First-principles data

tetragonal CdO₄Sn₃ [P4mm]
functional: DFT-LDA
hole mass (harmonic mean over directions): 0.914 m_e

triclinic C₁₄H₁₂O₈S₄ [P1̄], under 3 GPa
functional: rVV10
hole mass (harmonic mean over directions): 2.254 m_e

triclinic C₆H₇FO₃ [P1], under 4 GPa
functional: r2SCAN+D3(BJ)
hole mass (harmonic mean over directions): 4.803 m_e

tetragonal Fr₂H₄Ni [I4/mmm], in the Fr₂PtH₄ lattice
functional: r2SCAN+rVV10
remark: doubtful
hole mass (harmonic mean over directions): 7.361 m_e

orthorhombic CdF₈Mg₃ [Cmmm], (100) biaxial strain, ε = +3%
functional: DFT-LDA
remark: doubtful
hole mass (harmonic mean over directions): 1.586 m_e

cubic HLuO [F4̄3m]
functional: PBEsol+D3(BJ)
hole mass (harmonic mean over directions): 1.632 m_e
shear modulus (Hill average): 84.30 GPa
Young's modulus (Hill average): 213.3 GPa
elastic constant C11: 276.7 GPa
elastic constant C12: 88.77 GPa

monoclinic CdSeTe₄Zn₄ [Cm], [0001], [11̄00] shear strain component = +2.4%
functional: r²SCAN
hole mass (harmonic mean over directions): 0.306 m_e
energy relative to the unstrained cell: 0.993 meV/atom
shear stress: 0.460 GPa

triclinic OSY [P1]
functional: BLYP
hole mass (harmonic mean over directions): 2.173 m_e
highest zone-centre vibration of the computed cell: 626.2 cm⁻¹
energy relative to the Cm order with 82% unlike pairs: -132.9 meV/atom

Kr [P63/mmc], at 2 GPa
functional: LDA (VWN)
hole mass (harmonic mean over directions): 1.512 m_e

orthorhombic Al₃Ge₂Mn₃Si [Amm2]
functional: r²SCAN
remark: doubtful
hole mass (harmonic mean over directions): 1.037 m_e

rhombohedral Ag₂AlCl₆Na [R3], under 6 GPa
functional: GGA-PBEsol
hole mass (harmonic mean over directions): 2.358 m_e
shear modulus (Hill average): 14.97 GPa
Young's modulus (Hill average): 41.47 GPa
elastic constant C11: 98.13 GPa
elastic constant C12: 67.58 GPa

monoclinic Mg₂PbSeTe₄Zn₂ [Cm]
functional: GGA-PBEsol
hole mass (harmonic mean over directions): 0.586 m_e